vdW-DF-cx run on CuAlAsCl (R3m, rhombohedral), -1.2% biaxial strain in the (0001) plane finished: directional harmonic mean hole mass ⟨1/m_h*⟩⁻¹ = 0.349 m₀, strain energy per atom = 2.122 meV per atom, mean in-plane stress σ_∥ (positive = tensile) = -1.410 GPa
DFT-PBEsol run on LuTaO4 (Cmmm) finished: directional harmonic mean hole mass ⟨1/m_h*⟩⁻¹ = 2.179 m₀, G_VRH = 90.81 GPa, VRH Young's modulus = 236.8 GPa